First-principles data

amorphous InGaZnO4 (cooled at 270 K/ps), In atom (bonded to 5 O; 3.96 Å from the defect) at an O vacancy (charge +2; the missing O was bonded to 2 In and 1 Zn; nearest metals Zn at 2.0 Å, In at 2.5 Å, In at 2.6 Å, Zn at 2.8 Å and Zn at 3.0 Å); DFT (r2SCAN) (remark: such values missed their lab check, which had only other elements; a learned potential made the glass; includes a lasting rearrangement of the glass); ¹¹⁵In nuclear quadrupole coupling constant (C_Q): -289 MHz; EFG asymmetry parameter η: 0.24
gas-phase dissociative ionization e⁻ + Ir(MeCp)(C4H6) → Ir(MeCp)⁺ + 1,3-C4H6 + 2 e⁻, ligand: butadiene; ωB97M-V//ωB97X-D3(BJ) (remark: not checked against measurements); thermodynamic threshold (T = 0 K): 10.90 eV
amorphous In-Ga oxide (In:Ga = 1:1), O atom (bonded to 3 Ga; 2.50 Å from the defect) at an O vacancy holding one H (charge +1; as H on metal; the missing O was bonded to 1 In and 2 Ga; nearest metals Ga at 1.8 Å, In at 2.0 Å, Ga at 2.7 Å, Ga at 3.0 Å and In at 3.2 Å); HSE06 on r²SCAN geometries (remark: such values missed their lab check; a learned potential made the glass); ¹⁷O quadrupole coupling constant (C_Q): 5.04 MHz
atomic F on the Al/Sc-terminated Al3Sc(111) surface, the most weakly bound atom of an adsorbed layer of 4.6 F atoms/nm² (4 per cell), with the others left on the surface, most stable site; rev-vdW-DF2; perpendicular height of fluorine measured from the outermost atoms of the clean surface: 1.19 Å; nearest-neighbor F–Al distance: 1.82 Å; nearest-neighbor F–Sc distance: 2.16 Å; r(F···F) to the closest other F in the layer: 2.54 Å; Bader charge on F: -0.89 e
t-phase HfO2 (space group P42/nmc) with 12.5 cation% Ga and 12.5 cation% Nb, fully relaxed Hf24Ga4Nb4O64 supercell, one special quasi-random structure; r²SCAN+rVV10 (remark: the tetragonal cell is distorted, and is tetragonal only on average; the cell is held, and may deform if free); average Z*_Born(Ga): 3.47 e; average Z*_Born(Hf): 5.26 e; average Z*_Born(Nb): 6.19 e; average Z*_Born(O): -2.58 e
amorphous In-Ga-Zn oxide (In:Ga:Zn = 2:1:2), In atom (bonded to 5 O; 3.48 Å from the defect) at an O vacancy holding two H (charge 0; as two H on metals; the missing O was bonded to 1 In, 1 Ga and 2 Zn; nearest metals Zn at 2.0 Å, Zn at 2.0 Å, Ga at 2.5 Å, In at 2.8 Å and Zn at 3.1 Å); DFT (r2SCAN) (remark: such values missed their lab check, which had only other elements; a learned potential made the glass; includes a lasting rearrangement of the glass); ¹¹⁵In nuclear quadrupole coupling constant (C_Q): 182 MHz; EFG asymmetry parameter η: 0.80
reaction Ta(N(CH3)2)(NH2)* → Ta(N(CH3)2)* + NH2* on N-terminated ε-TaN(10-11); optB88-vdW//rev-vdW-DF2 (remark: this method puts whole depositions too far uphill); ΔE of reaction with adsorbates at infinite separation: -0.01 eV
4H-SiC (P63mc), O on C's site next to interstitial O, 4H polytype, charge 0, C1 but nearly Cs symmetry, local vibrational mode: the 2nd highest of 3, an asymmetric Si-O-Si stretch; RPBE at r²SCAN's lattice; harmonic wavenumber ν̃: 1089 cm^-1
hydrogenated amorphous silicon, with 10% H (modelled as H12Si108), reaction Si-Si + HF → Si-F + H-Si of one molecule with one Si-Si bond, at one 2.36 Å bond picked as typical, with the attacked Si bonded to 4 Si, and the leaving Si to 4 Si at angles of 88°, 102° and 111° to the bond; r²SCAN on r²SCAN+rVV10 geometries (remark: not checked against measurements; a learned potential made the glass; some cells of the glass have a lower form); reactant complex energy with respect to the isolated molecule and the empty glass: 0.75 eV
amorphous In-Ga-Zn oxide (In:Ga:Zn = 2:1:1), O atom (of a hydroxyl; neighbours Zn at 2.01 Å (which has 4 O), In at 2.29 Å (6 O), In at 2.40 Å (5 O); H at 0.993 Å; 0.99 Å from the defect) at interstitial H (charge +1; as a hydroxyl; nearest metals Zn at 2.3 Å, Zn at 2.3 Å, In at 2.6 Å, Ga at 2.8 Å and In at 3.0 Å), 1 eV broadening, energy scale calibrated to ZnO's measured peak; r²SCAN with half a core hole (remark: such values missed their lab check; a learned potential made the glass); onset energy of the oxygen K-edge NEXAFS spectrum at the 0.25 Mb level: 533.25 eV; center of gravity of the O K-edge absorption from 528 to 548 eV: 539.61 eV; O K-edge NEXAFS peak position (1st of 2): 535.7 eV; energy position of oxygen K-edge XANES peak 2 of 2: 540.3 eV
Pca21-phase HfO2 with Si on 6.25% of cation sites, the Si dopants taking adjacent cation planes normal to the polar phase's c axis in succession, unclamped Hf30Si2O64 supercell, homogeneous polarization inversion via centrosymmetric Pbcm, O shifting across the cation planes; HSE06 on r²SCAN+rVV10 geometries; calculated band gap Eg (at the transition state): 5.73 eV
Re2Al (I4/mmm), vacancies created by randomly removing Re atoms, c = 6.2/100 per lattice site, or 9% relative to Re sites only, static ions, directional average; PBEsol + Kubo-Greenwood (remark: not checked against measurements); residual (zero-temperature) resistivity: 144 micro-ohm cm; residual electrical resistivity normalized by defect concentration: 23 μΩ cm per % of sites
bare (-111) surface of monoclinic ZrO2, reaction HfCl4 → HfCl3* + Cl* (dissociative adsorption), in-plane supercell area 1.33 nm²; transition-state theory on r²SCAN+rVV10 (remark: this method missed its lab check on barriers; a lower path may exist); log10 k (s⁻¹) for barrier crossing from the adsorbed state, 100 °C: 0.9; log10 k (s⁻¹) for barrier crossing from the adsorbed state, 200 °C: 3.4; log10 k (s⁻¹) for barrier crossing from the adsorbed state, 300 °C: 4.9; log10 k (s⁻¹) for barrier crossing from the adsorbed state, 400 °C: 6.1
a-SiO2 with an OH site density of 4.1 sites/nm², Mo(CO)6 adsorbed on a full inhibitor layer of CF3COOH (bound by CF3COOH + OH* → C2O2F3* + H2O; 3.4 per nm²), less one molecule per cell,, in-plane cell area 1.45 nm²; optB88-vdW//r²SCAN+rVV10 (remark: not checked against measurements; one patch of a glass that a learned potential made; the slab has a lower form); adsorption energy for molecular (undissociated) adsorption, negative if favourable: -0.81 eV
HCOOH* dissociation to CHOH* + O* on Cl/Mo(110) with 8.9 Cl atoms/nm², slab cell with a surface area of 1.12 nm²; r²SCAN+rVV10//rev-vdW-DF2 (remark: the same calculation in rev-vdW-DF2 missed its lab check on clean surfaces' barriers; the layer rearranges into a higher form than its reference, and a lower one may exist; it binds differently on the clean surface); ΔEa,app (covered − clean), with gas-phase reference states: 1.53 eV
an isolated pair of neutral Ar and La atoms, lowest electronic state found, relative to the separate atoms; scalar-relativistic ωB97M-V (remark: not checked against measurements); V(r = 0.25 Å): 10374.5 eV; V(r = 0.3 Å): 6737.5 eV; V(r = 0.35 Å): 4538.8 eV; V(r = 0.4 Å): 3191.2 eV; V(r = 0.45 Å): 2325.7 eV; V(r = 0.5 Å): 1735.3 eV
amorphous In-Ga-Zn-O (In:Ga:Zn = 4:2:3), O atom (bonded to 1 In and 2 Ga; 3.50 Å from the defect) at an O vacancy holding two H (charge +2; as one H on metal and a hydroxyl; the missing O was bonded to 2 In and 2 Ga; nearest metals Ga at 1.8 Å, Ga at 2.2 Å, In at 2.4 Å, In at 2.5 Å and Zn at 3.5 Å); DFT (r2SCAN) (remark: such values missed their lab check; a learned potential made the glass; the sign means little, as η is near 1); ¹⁷O quadrupole coupling constant (C_Q): 4.24 MHz; EFG asymmetry parameter η: 0.97
an O vacancy in amorphous In-Zn oxide (In:Zn = 1:3), 153-atom sample no. 3; HISS + transition-state theory with r²SCAN prefactors (remark: a learned potential made the glass; not checked against measurements); effective activation energy of defect diffusion, charge state +2, 100 to 400 °C: 1.87 eV; Arrhenius pre-exponential of the diffusivity as log10(D0 in cm²/s), q = +2, T = 100–400 °C: -1.1
fluorinated silica glass (SiOF) at 7 at.% F (simulated as Si36F8O68), one HCl molecule, lowest-energy site in one cell, centered 3.09 Å from the nearest atom of the pristine glass, shortest contact H–O 2.14 Å; r²SCAN+rVV10 (remark: not checked against measurements; the glass is a bond-switching model); incorporation energy relative to the isolated gas species (negative if bound): -0.41 eV; E_sol(with ZPE) − E_sol(without ZPE): 0.05 eV
titanium monosilicide (Pnma), fluorine trapped by the silicon vacancy, F coordinated by 3 Ti, vacancy formation energy included, F referenced to F2 gas and removed Si to elemental Si; r²SCAN+rVV10 on rescaled r²SCAN geometries (remark: not checked against measurements); solution energy without ZPE correction: -1.32 eV; energy of solution corrected for zero-point vibrations using r2SCAN frequencies: -1.30 eV
elementary step W(C2H5)F2* + * → W(C2H5)F* + F* on W(110); r²SCAN+rVV10//rev-vdW-DF2 (remark: this method puts whole depositions too far uphill); ΔE of reaction with adsorbates at infinite separation: -0.07 eV
silicon (001) (clean, 2x1 reconstruction), band of the antisymmetric Si-H stretch of SiH3 bonded to Ge (2 modes per cell) at the reacting site after the step SiH4(g) → SiH3* + H* (at neighbouring atoms of two dimers in one row (bare Si and bare Ge)), 2.4 nm² per periodic cell; r²SCAN+rVV10 (remark: the product may have lower forms); harmonic wavenumber of the lowest mode in the band: 2224 cm^-1; highest harmonic frequency in the band: 2231 cm^-1
a stack of MoSe2, MoSe2 and WSe2 (bottom to top) in AbA BcB CaC stacking, sites lettered from the bottom, anions in capitals, strained to a common lattice; r²SCAN+rVV10 (remark: not checked against measurements); vertical distance between the adjacent surface atomic planes of layers 1 and 2, counted from the bottom: 3.248 Å; vertical distance between the adjacent surface atomic planes of layers 2 and 3, counted from the bottom: 3.264 Å
bare AlN(10-10), etch step *NH2 + *NH → *N + NH3(g) (NH3 forming from NH2 and a neighbouring NH; once the site has reacted with 3 HCl), 0.93 nm² cell; transition-state theory on HSE06-D3(BJ)//r²SCAN+rVV10 (remark: not checked against measurements; the initial surface may have a lower form; the products lie above the transition state); log10[k(25 °C)/s⁻¹] for crossing the barrier: -39.5; log10[k(250 °C)/s⁻¹] for crossing the barrier: -16.6; log10[k(600 °C)/s⁻¹] for crossing the barrier: -4.4
electron-impact cracking of V(OH)4 gas to V(OH)3⁺ + OH + 2e⁻; ωB97M-V//ωB97X-D3(BJ) (remark: not checked against measurements); thermodynamic threshold (T = 0 K): 11.49 eV
CH3CH2C adsorbed on tetragonal MoSi2(110) with mixed Mo/Si termination; rev-vdW-DF2; shortest C–Si bond length between adsorbate and surface: 1.86 Å; shortest C–Mo bond length between adsorbate and surface: 2.55 Å; largest C-C bond length inside the adsorbate: 1.53 Å; maximum C-H bond length within the adsorbate: 1.11 Å
the transition state of the gas-phase oxidative addition RhCl(CO) + CH4 → RhH(CH3)Cl(CO), triplet path; ωB97X-D3(BJ); d(C–H) of the breaking bond: 1.90 Å; C-H Mayer bond order (breaking bond): 0.19; d(Rh–C) of the forming bond: 2.08 Å; MBO of the forming Rh–C bond: 0.84; d(Rh–H) of the forming bond: 1.56 Å; MBO of the forming Rh–H bond: 0.77
(2×2)-O_fcc/Ir(111) at θ_O = 0.25, C atom (bonded to H, 2 C and Mg, and to Ir of the surface) of intact adsorbed MgCp2, adsorption density 0.98 nm⁻²; r²SCAN ΔSCF on r²SCAN+rVV10 geometries (remark: its lab check passed, but had no case like this; partly dissociated, with a bond stretched by over 18%); C 1s core-level binding energy relative to EF (calibrated against one experimental peak): 283.94 eV
isolated neutral Ga–Lu diatomic system, lowest-energy state found, separate α and β spatial orbitals; scalar-relativistic PBE0 (remark: unlike r2SCAN's); net number of unpaired electrons at 0.9 Å: 4
bare Ru(0001) slab, reaction phenol → OPh* + H* (by O-H scission), in-plane cell area 1.01 nm²; r²SCAN+rVV10 (remark: not checked against measurements); adsorbed-product state energy with respect to the isolated reactants (with annealing of the surface): -3.76 eV
the gas-phase dissociative electron attachment e⁻ + MoCp2(NH2) → MoCp2⁻ + NH2; r²SCAN-D4//ωB97X-D3(BJ) (remark: not checked against measurements); thermodynamic threshold (T = 0 K): 1.79 eV
an isolated pair of neutral Ar and Se atoms, lowest electronic state found, head-on collision, by centre-of-mass energy; scalar-relativistic CCSD(T) (remark: not checked against measurements); minimum approach distance at an energy of 1 eV: 2.454 Å; minimum approach distance at an energy of 3 eV: 1.912 Å; minimum approach distance at an energy of 10 eV: 1.586 Å; minimum approach distance at an energy of 30 eV: 1.322 Å; minimum approach distance at an energy of 100 eV: 1.036 Å; minimum approach distance at an energy of 300 eV: 0.765 Å